formula & space group & method & result \\
\hline
sørensenite (Na$_4$Be$_2$SnSi$_6$O$_{18}$·2H$_2$O) & - & DFT (r2SCAN) & hole effective mass m$_h$* at 25° from the (001) normal 3.9 m₀; m$_h$* at 3° from [10$\bar{1}$] 6.9 m₀; effective hole mass parallel to b 11 m₀ \\
ZnGa9Al2 & P4/mmm & DFT (r2SCAN) & CIELAB lightness 97; a* 0.00; yellowness (b*) 0.00; CIELAB chroma 1 \\
Y6Pd2C & P21/c & DFT (r2SCAN) & ΔH$_f$ -0.55 eV per atom \\
kagome-staircase V$_2$Mn$_3$O$_8$ & - & r2SCAN+U & stiffness coefficient c$_{44}$ 46.4 GPa; stiffness coefficient c$_{55}$ 56.7 GPa; stiffness coefficient c$_{66}$ 46.4 GPa \\
hexagonal TaK$_3$F$_8$ & P6$_3$mc & DFT (r2SCAN) & average K Bader charge 0.90 e; average Ta Bader charge 3.29 e; average F Bader charge -0.75 e \\
orthorhombic CaRb$_2$BrCl$_3$ & Immm & r2SCAN+rVV10 & NN Ca–Cl separation 2.65 Å; NN Ca–Br separation 2.78 Å; NN Rb–Cl separation 3.17 Å \\
trigonal HgBaSbH & P3m1 & r2SCAN+rVV10 & V/N 25.4 Å^3/atom \\
tetragonal Sn$_3$Rh$_4$Sr$_2$As & P$\bar{4}$m2 & DFT (r2SCAN) & Fermi-level DOS projected onto Sr 4d orbitals (per eV per Sr atom) 0.39; Fermi-level DOS projected onto Rh 4d orbitals (per eV per Rh atom) 0.46; Fermi-level DOS projected onto Sn 5s orbitals (per eV per Sn atom) 0.052; Fermi-level DOS projected onto Sn 5p orbitals (per eV per Sn atom) 0.37; Fermi-level DOS projected onto As 4s orbitals (per eV per As atom) 0.025; Fermi-level DOS projected onto As 4p orbitals (per eV per As atom) 0.54 \\
tetragonal TaTl$_2$SCl$_5$ & I4mm & hybrid DFT (HSE06) & calculated direct band gap 3.30 eV; calculated fundamental gap including spin–orbit effects 2.88 eV; calculated minimum vertical band gap in the presence of SOC 3.26 eV \\
C4H4O4Pb & P21/c & r2SCAN+rVV10 & stiffness coefficient c$_{44}$ 15.2 GPa; stiffness coefficient c$_{55}$ 8.2 GPa; stiffness coefficient c$_{66}$ 12.1 GPa; stiffness coefficient c$_{15}$ 2.0 GPa; stiffness coefficient c$_{25}$ 3.1 GPa; stiffness coefficient c$_{35}$ -5.5 GPa \\
monoclinic YbGeBr$_4$ & P2/m & r2SCAN+rVV10 shifted to the HSE06 gap & calculated absorption onset energy minus bandgap 0.05 eV; direct absorption edge (α = 10 μm⁻¹) 2.22 eV; direct absorption coefficient at 589 nm 3.4 per μm; maximum theoretical PV efficiency for a 0.5-micrometer-thick absorber (direct absorption only) 21.6 % \\
cubic AlGa$_3$P$_4$ & P$\bar{4}$3m & DFT (r2SCAN) & mean Bader atomic volume of gallium 14.8 Å3; mean Bader atomic volume of aluminum 6.3 Å3; mean Bader atomic volume of phosphorus 28.1 Å3 \\